DFT results

Q: What does LDA give for the (110) surface plane of tetragonal RhZn8 (I4/mmm) (slab thickness = 11.5 Å) (remark: doubtful: it includes the strain energy of another functional's geometry)?
A: The surface energy per unit area is 1.5 J m⁻².

Task: estimate the HSE result for the (101) surface plane of tetragonal Ta3Mo2Fe (P4/mmm) (slab thickness = 9.0 Å) (remark: doubtful: it includes the strain energy of another functional's geometry).
Answer: surface energy per unit area 3.1 J m⁻²